Calculated properties

| crystal | case | theory | remark | infrared intensity (per cell, field normal to the surface) [km/mol] |
|---|---|---|---|---|
| α-cristobalite SiO$_{2}$(101) with a single-silanol density of 4.9 nm⁻² | band of the bend of OH bonded to Si (the 2nd highest in wavenumber of 3 such; one mode per cell) at the reacting site after the step O-H* + SiMe2(NMe2)2 → O-SiMe(NMe2)2* + CH4, simulation cell of 1.6 nm² | PBEsol | not checked against measurements; the product may have lower forms | 6.0 |
| Si(100)-(2×1), with one H on each dimer atom | band of the antisymmetric C-H stretch of CH3 bonded to N (the higher in wavenumber of 2 such; one mode per cell) at the reacting site after the step Si-H* + Hf(NEtMe)4 → Si-Hf(NEtMe)3* + HNEtMe, 1.2 nm² cell | r2SCAN+rVV10 | not checked against measurements; this method's intensities are noisy on Si and Ge, and weak ones by twofold or more; the product may have lower forms | 0.3 |